Q: What does DFT-LDA give for NiAs-type magnesium telluride ((112̄0) plane strained biaxially by -1.5%)?
A: The calculated lowest direct bandgap is 1.909 eV.
Experimentally, unstrained MgTe (zincblende, F-43m) has a band gap of 3.4 eV (direct, low temperature).

Q: What does DD-PBE0 give for Na₃LiH₄S₄ (No. 1)?
A: The calculated lowest direct bandgap is 6.130 eV.

Q: What does DD-r2SCANH give for ZrGeO4 (I41/amd)?
A: The calculated lowest direct bandgap is 7.412 eV.

Q: What does rVV10 give for cinnabar (HgS) (P3221)?
A: The calculated lowest direct bandgap is 1.173 eV.
Measurements on it find a band gap of 2.0 eV (α (cinnabar, hexagonal)).

Q: What does PBE0-1/3+SOC give for HfTi₂Pt₄Sb₄ (No. 121)?
A: The calculated lowest direct bandgap is 2.938 eV.

Q: What does TASK give for Mg₂CdSe₂Te (No. 36) (uniaxially strained by -3% along [100])?
A: The calculated lowest direct bandgap is 3.600 eV.

Task: estimate the HSE06 hybrid DFT result for PbSi4C5 (P3m1).
Answer: calculated lowest direct bandgap 1.896 eV

Q: What does HSE06 hybrid DFT give for Sc₂In₂AlN₅ (No. 160)?
A: The calculated lowest direct bandgap is 3.398 eV and the orientationally averaged effective hole mass (harmonic average) is 0.555 mₑ.

Q: What does HSE06+D3(BJ) give for Zr₂SnS₂Se₄ (No. 156) (+2.4% [112̄0] uniaxial strain, lateral dimensions fixed)?
A: The calculated lowest direct bandgap is 1.540 eV, the strain energy per atom is 5.184 meV atom⁻¹ and the axial stress under uniaxial loading (tensile positive) is 2.985 GPa.

Task: estimate the HSE06 hybrid DFT result for BaMgTe₂ (No. 166).
Answer: calculated lowest direct bandgap 2.489 eV

Task: estimate the MS2 result for W₃Se₂Te₄ (No. 187) (uniaxially strained by -1.6% along [0001]).
Answer: calculated lowest direct bandgap 0.426 eV

Task: estimate the PBE0-1/3 result for CdZnSn2As4 (I-4) (at 6 GPa).
Answer: calculated lowest direct bandgap 2.034 eV

Task: estimate the DSH result for Rb4KH5 (R-3m) (-3% biaxial strain in the (0001) plane, other dimensions held).
Answer: calculated lowest direct bandgap 5.825 eV

Task: estimate the HSE06 hybrid DFT result for In₂GaAlAs₄ (No. 38).
Answer: calculated lowest direct bandgap 0.992 eV

Task: estimate the r2SCANh result for Sc3GaN4 (Pmmn).
Answer: calculated lowest direct bandgap 1.520 eV

Task: estimate the DD-r2SCANH result for BaSrHf2O6 (R3) (at 10 GPa).
Answer: calculated lowest direct bandgap 7.487 eV